Crystal; System; Functional; Remark; Result
InGaZnO4 (amorphous, surface OH: 6.9 nm⁻²); band of the symmetric C-H stretch of CH3 bonded to Ga (2 modes per cell) at the reacting site before the step O-GaMe2* + H2O → O-GaMe(OH)* + CH4 (earlier: GaMe3 binds at O-H and loses Me as CH4), supercell cross-section 1.2 nm²; rev-vdW-DF2; one small patch, and a learned potential made the glass; average interatomic distance in the bonds that stretch 1.101 angstrom
one adsorbed tungsten atom at a step with a triangular microfacet (B type) on the (111) surface of palladium; -; DFT-PBEsol; "the same calculation in r2SCAN+rVV10 missed its lab check on metal adatoms; the program warned about an electronic state; one such structure, met by chance"; E_ad from the free atom, after surface incorporation or rearrangement -9.561 eV
first transition state in the aqueous cleavage of the Si-C bond of SiF3-CH2CH2SiH3 (a cluster model of SiC or SiCO) by HF2⁻; "3 further explicit waters, etchant at 1 mol/L, associative path; at this point: Si-F forms"; B3LYP-D4/C-PCM; -; "silicon–carbon separation along the bond to the leaving group 1.845 angstrom; magnitude of the imaginary wavenumber 125 1/cm; Si···F distance for the bond being formed 2.311 angstrom; angle of the bond being formed to the leaving-group bond 84 degrees"
polar orthorhombic (space group No. 29) HfO2 co-substituted with Al (3.12% of cation sites) and Y (3.12% of cation sites) plus compensating O-site vacancies (1.56% of O sites); 0 GPa, Hf30AlYO63 quasirandom supercell, single configuration; r2SCAN+rVV10; not checked against measurements; "Hill-averaged bulk modulus 212 GPa; Hill average of the shear modulus, μ_H 109 GPa"
In-Ga-O in the amorphous phase (In:Ga at. ratio 1:1); "O atom (bonded to 1 In and 2 Ga; 3.47 Å from the defect) at interstitial H (charge -1; as a hydroxyl; nearest metals Ga at 2.4 Å, In at 2.5 Å, In at 2.6 Å, Ga at 2.6 Å and Ga at 2.8 Å)"; DFT-r2SCAN; "such values missed their lab check; a learned potential made the glass; it may ionize in a larger cell; metals trap two of the electrons, and in HSE06 such forms are almost never as stable as charge +1; includes a lasting rearrangement of the glass"; "¹⁷O quadrupolar coupling constant C_Q 4.87 MHz; quadrupolar asymmetry 0.25"
reactant complex of the gas-phase oxidative addition Ir(EtCp)(CO) + HCl → IrH(EtCp)Cl(CO); total spin 1; PW6B95-D3(BJ)//ωB97X-D3(BJ); "not checked against measurements; strong spin-orbit coupling is left out"; H − H(separated reactants) at 298 K -24.6 kJ/mol
low-cristobalite SiO2(101) (single-silanol coverage: 4.9 nm⁻²); band of the O-H stretch of hydrogen-bonded OH bonded to Si (one mode per cell) at the reacting site after the step O-HfCl3* + H2S → O-HfCl2(SH)* + HCl (earlier: HfCl4 binds at O-H and loses Cl as HCl), supercell cross-section 1.6 nm²; DFT-PBEsol; "such values missed their lab check in r2SCAN+rVV10; the product may have lower forms"; harmonic frequency 3173 1/cm
amorphous Ga-Zn oxide (Ga:Zn = 2:1); "O atom (bonded to 2 Ga and 1 Zn; 2.87 Å from the defect) at an O vacancy holding two H (charge +2; as one H on metal and a hydroxyl; the missing O was bonded to 2 Ga and 1 Zn; nearest metals Ga at 1.7 Å, Zn at 2.0 Å, Ga at 2.5 Å, Zn at 2.9 Å and Ga at 3.1 Å)"; HSE06 on r2SCAN geometries; "such values missed their lab check; a learned potential made the glass; includes a lasting rearrangement of the glass"; ¹⁷O quadrupolar coupling constant C_Q 4.80 MHz